Calculated properties

formula & case & theory & remark & result \\
\hline
CH2NC(CH3)NC adsorbed on Co(0001) & - & rev-vdW-DF2 & - & shortest C–Co bond length between adsorbate and surface 1.87 angstrom; shortest N–Co bond length between adsorbate and surface 1.97 angstrom; max. C-N bond length (adsorbate) 1.42 angstrom; C-C bond length of the adsorbed species 1.49 angstrom \\
C2H5 adsorbed on Al/Co-terminated CoAl(110) & - & rev-vdW-DF2 & - & shortest C–Co bond length between adsorbate and surface 2.19 angstrom; shortest C–Al bond length between adsorbate and surface 2.20 angstrom; max. C-H bond length (adsorbate) 1.14 angstrom; C-C bond length of the adsorbed species 1.55 angstrom \\
CO adsorbed on Si-terminated CoSi2(111) precovered with 3.6 CO per nm² & 1.12 nm² cell & rev-vdW-DF2 & - & shortest C–Co bond length between adsorbate and surface 1.74 angstrom; d(C–O) in the adsorbate 1.16 angstrom \\
SiCl3CH2CHCH2 adsorbed on the Co/Si-terminated CoSi(100) surface & - & rev-vdW-DF2 & an adsorbed state has a lower form, perhaps behind a barrier & shortest C–Co bond length between adsorbate and surface 2.04 angstrom; shortest Cl–Co bond length between adsorbate and surface 2.39 angstrom; d_max(C-C) within the adsorbate 1.53 angstrom; d(C–Si) in the adsorbate 1.88 angstrom; max. Si-Cl bond length (adsorbate) 2.10 angstrom \\